- gaseous Co(iPr-amd)⁻, quartet, anion of: (N,N'-diisopropylacetamidinato)cobalt: ωB97X-D3(BJ) (remark: a ground state's spin is unsure) smallest cobalt–nitrogen internuclear separation (central atom to ligand) 2.062 Å, center-to-ligand d_max(Co–N) 2.217 Å, angle between two Co–N bonds 62 deg